Simulation summary

At the optB86b-vdW level, Cd incorporated on the Ge sublattice in cubic Co7Hf4Ge6 [Im-3m] (16.7% Cd substitution) shows a density of states within about 0.4 eV of the Fermi level of 0.581 states/eV per atom.
According to PBEsol, tetragonal HgNa2Se2 [I4/mmm] has a lattice constant a of 4.226 Å and a lattice constant c of 16.30 Å.
According to vdW-DF-cx, Sb substituting for Pb in YCuPbS3 [Pnma] (1 in 8) (remark: doubtful: it includes the strain energy of another functional's geometry) has a substitution energy of 2.1 eV.
According to HSE06, trigonal B3P2As [P3m1] (remark: doubtful: it includes the strain energy of another functional's geometry) has a formation energy of -0.4 eV/atom.
At the PBEsol level, a (110) slab of tetragonal Fe5Ta4Sc [P4/mmm] (thickness t = 8.6 Å) shows a density of states within about 0.2 eV of the Fermi level of 0.727 states/eV per atom, a spin polarisation near the Fermi level of 11.97 % and a largest spin moment on one atom of 0.513 μB.
At the PBEsol+DMFT level, Nb incorporated on the Ta sublattice (site 1 of 2) in trigonal MoTa2Si2C5 [P3m1] (25% Nb substitution) shows a largest lasting moment of a d shell in the paramagnet of 0.256 μB and a largest instantaneous moment of a d shell of 1.751 μB.
At the PBEsol+DMFT level, Br substituting for O in 2H-BaNiO3 [P63/mmc] (5.56% Br) shows a largest lasting moment of a d shell in the paramagnet of 0.455 μB and a largest instantaneous moment of a d shell of 1.239 μB.
According to PBEsol, monoclinic Ni5CuSc5Mg [Cm] has a formation energy of -0.4 eV/atom.